Calculated properties

crystal & symmetry & system & functional & remark & result & lab value \\
\hline
corundum-type Mg4Ta2O9 & P-3c1 & +2.4% biaxial strain in the (11-20) plane & GGA-PBEsol & - & hole mass (harmonic mean over directions) 1.180 m_e; energy relative to the unstrained cell 10.22 meV/atom; mean in-plane stress, positive in tension 6.415 GPa & - \\
hexagonal ordered Sc$_{0.625}$Al$_{0.375}$N & P$\bar{6}$m2 & - & GGA-PBEsol & - & hole mass (harmonic mean over directions) 0.383 m_e & - \\
CaPbTi2O6 & Pmm2 & - & LAK & doubtful & hole mass (harmonic mean over directions) 1.415 m_e & - \\
hexagonal zinc(II) sulfide & P6$_3$mc & +2% biaxial strain parallel to (0001), zero out-of-plane strain & GGA-PBEsol & - & hole mass (harmonic mean over directions) 0.357 m_e; energy relative to the unstrained cell 8.069 meV/atom; mean in-plane stress, positive in tension 3.482 GPa & unstrained ZnS (phase not stated): hole mass = 0.58 m_e \\
In$_{2}$GaAlO$_{6}$ & P-6m2 & - & PBE+D3(BJ)-ATM & - & hole mass (harmonic mean over directions) 1.918 m_e; shear modulus (Hill average) 81.04 GPa; Young's modulus (Hill average) 211.8 GPa; elastic constant C11 277.1 GPa; elastic constant C12 144.8 GPa & - \\
monoclinic ordered Ga$_{0.75}$Al$_{0.25}$N & Pm & (001) in-plane biaxial strain of -1% & GGA-PBE & - & hole mass (harmonic mean over directions) 0.542 m_e; energy relative to the unstrained cell 2.792 meV/atom; mean in-plane stress, positive in tension -3.812 GPa & - \\
trigonal Cu$_2$GaInO$_4$ & P$\bar{3}$m1 & P = 6 GPa & GGA-PBE & doubtful & hole mass (harmonic mean over directions) 3.175 m_e & - \\
monoclinic HfO$_6$SiZr & P2 & +4.5% uniaxial deformation along [010], cell otherwise fixed & DFT-LDA & doubtful & hole mass (harmonic mean over directions) 2.277 m_e & - \\